NbS3TeW in P3m1, #156, Se-on-S substitution (site 1 of 3), site fraction 1/12 / DFT-LDA (remark: doubtful) / electronic density of states near the Fermi level (within about 0.4 eV) 0.503 states/eV per atom
copper aluminum titanium oxide CuAlTi2O6 in R3, #146, neutral Al vacancy defect, supercell size: 40 atoms, reference: pure elements / SevenNet-0 (machine-learned potential) / defect formation energy 5.22 eV